Q: What does HSE06 give for Sn5W8O22 in P63/m?
A: The magnetic moment per atom is 0.0 Bohr magnetons per atom.

Task: estimate the band alignment in G0W0 (on r²SCAN's bands) result for the (111) surface of cesium silicofluoride in Fm-3m.
Answer: G0W0 ionization potential 10.97 eV and G0W0 electron affinity of the most stable surface -1.19 eV